## rhombohedral Bi$_{2}$NaO$_{6}$Ta in R3, ε$_{biax}$ = +1.5% in the (10$\bar{1}$0) plane
PBEsol results
lowest optical phonon frequency at Γ (imaginary shown as negative): 79.71 cm^-1
orientationally averaged electronic relative permittivity ε$_{r}$,∞: 5.519
n$_{∞}$ (orientational average): 2.349

## Li2InAlSeS3 in P1
r2SCAN results
lattice parameter a: 5.683 Å
unit cell dimension b: 5.741 Å
c-axis lattice parameter: 6.728 Å
theoretical density: 3.109 g/cm^3
average nearest-neighbor distance ⟨d$_{NN}$⟩: 2.349 Å

## trigonal Bi$_{2}$SbSc$_{3}$ in P$\bar{3}$m1
HSE06 results
calculated band gap E$_{g}$: 0.00 eV

## orthorhombic Pd$_{3}$Pt$_{3}$Ta$_{4}$ in Cmmm
HSE06 results
bulk modulus K: 227 GPa

## tetragonal Pt$_{5}$SSc in P4/mmm
r2SCAN results
DOS within ~0.2 eV of E$_{F}$: 0.422 states/eV per atom

## tetragonal PbSiSn$_{8}$ in I$\bar{4}$, same cell size and shape as Sn$_{8}$GeSi
r²SCAN+SOC results
calculated band gap E$_{g}$: 0.00 eV

## ScCoH6 in R-3m
PBEsol results
atomic volume: 6.2 Å³/atom

## orthorhombic Ca$_{4}$SeTe$_{3}$ in Cmmm, uniaxial [010] strain of -3%
PBEsol results
atomic volume: 29.0 Å³/atom

## rhombohedral Al$_{5}$P$_{3}$Sb$_{2}$ in R3m
r2SCAN results
atomic volume: 23.9 Å³/atom

## trigonal Al$_{2}$As$_{4}$BIn in P3m1
TM results
formation energy per atom: -0.03 eV atom⁻¹

## V4B2SnGe in P-6m2
r²SCAN-L results
DOS within ~0.2 eV of E$_{F}$: 0.706 states/eV per atom

## monoclinic CsGa$_{2}$RbS$_{4}$ in C2
r²SCAN+SOC results
formation energy per atom: -1.25 eV atom⁻¹